## V5TaC4 (space group C2/m, monoclinic), (11-2) surface plane
the study of adsorption in HSE06 (starting from r2SCAN's structures) results
O adsorption energy (HSE06): -2.34 eV

## NiPdAl2 (space group P4/mmm)
r2SCAN meta-GGA results
ΔH_f: -0.8 eV per atom

## PtCa3Sb2 (space group Pnma, orthorhombic)
HSE06 hybrid DFT results
theoretical bandgap energy: 0.3 eV

## anti-B-sesquioxide-type Mg3N2
r2SCAN meta-GGA results
magnetic moment: 0.0 μB per atom

## kappa-phase Mo4Hf9B, (21-30) surface plane
r2SCAN meta-GGA results
E_surf: 2.4 J/m²

## scheelite-type MoCaO4
r2SCAN meta-GGA results
self-trapped hole level depth: 1.32 eV
self-trapping energy for holes: 0.411 eV

## Sc4Ru3Ga (space group R-3m)
r2SCAN meta-GGA results
ΔH_f: -0.7 eV per atom

## ZnMg11La (space group C2/m, monoclinic)
r2SCAN meta-GGA results
magnetic moment: 0.0 μB per atom

## half-Heusler FeTiSb, spin-unpolarized
r2SCAN meta-GGA results
bulk modulus B_0: 149 GPa

## VZn2BiO6 (space group P-1, triclinic)
HSEsol results
magnetic moment: 0.0 μB per atom

## NaGe3P3 (space group Pmc21)
HSE06 hybrid DFT results
theoretical minimum direct energy gap: 2.07 eV

## NiTaCs2Te4 (space group C2/c, monoclinic), V_Ta⁰ defect, Ta-rich chemical potentials
r2SCAN+rVV10 results
ΔE_f: 2.2 eV

## NiAs-type PdTe, (10-11) surface plane
r2SCAN meta-GGA results
E_surf: 0.4 J/m²

## rock-salt SrPo
RPA on RPBE's orbitals, for r2SCAN's lowest face results
RPA surface energy: 0.39 J/m²

## Cs2Li2HfSe4 (space group C222), neutral Se vacancy
r2SCAN+rVV10 results
net magnetic moment of the vacancy supercell relative to the pristine supercell: 0.00 μB

## columbite-type Nb2MgO6, gap: HSE06
the Bethe-Salpeter equation (on r2SCAN's bands, from HSE06's gap) results
first bright exciton energy (based on the HSE06 gap): 4.28 eV

## GdIn (space group P4/mmm), (110) surface
RPBE results
ΔE_C (RPBE): 2.08 eV

## Zn3Gd (space group Pnma, orthorhombic)
r2SCAN meta-GGA results
theoretical bandgap energy: 0.0 eV

## 3C-SiC, Mg_i defect
a hydrogen-like model (on r2SCAN's band mass) results
remark: a hydrogen-like estimate
donor level below the CBM (DD-RSH-CAM): 0.04 eV
DD-RSH-CAM depth of the defect's deepest level from the nearer band edge: 0.17 eV

## Pd4Fe (space group I4/m, tetragonal)
r2SCAN meta-GGA results
maximum on-site magnetic moment: 3.57 μB
saturation magnetisation μ_0M_s: 0.73 T
abs(P(E_F)): 75 %
lowest energy among non-FM spin configurations, referenced to FM: 14 meV per magnetic atom

## Ga5Li (space group P6/mmm, hexagonal), (21-31) surface plane
r2SCAN+rVV10 results
E_surf: 0.2 J/m²

## ordered LiTa0.5Nb0.5O3 (space group R3, rhombohedral)
r2SCAN meta-GGA results
ΔH_f: -2.9 eV per atom

## Al16Ir7Hf6 (space group Fm-3m, cubic)
r2SCAN meta-GGA results
crystallographic density D_x: 10.33 g/cm³
decomposition energy ΔE_d (compound minus competing phases): 0 meV/atom
E_coh: 5.92 eV per atom
DOS at the Fermi level: 0.52 per eV per atom

## Ta8Zn15PbN24 (space group P1, triclinic)
HSE06 hybrid DFT results
theoretical bandgap energy: 2.3 eV